First-principles data

Calculations on a surface Ru atom (bonded to H, 6 Al and 4 Ru, and to C of the adsorbate; 0.1 Å above the adsorbate-free surface's top heavy atom; one of 2 alike) beside intact adsorbed (2,4-dimethylpentadienyl)(ethylcyclopentadienyl)ruthenium on clean RuAl(110) surface (at a coverage of 1.00/nm²) with r²SCAN ΔSCF on r²SCAN+rVV10 geometries (remark: its lab check passed, but had no case like this; partly dissociated, with a bond stretched by over 18%) yield a Ru 3d5/2 CLS relative to the substrate component of 0.12 eV, an initial-state contribution to the Ru 3d5/2 core-level shift relative to the substrate peak of 0.16 eV and a screening component of the substrate-referenced ruthenium 3d5/2 binding-energy shift of -0.04 eV.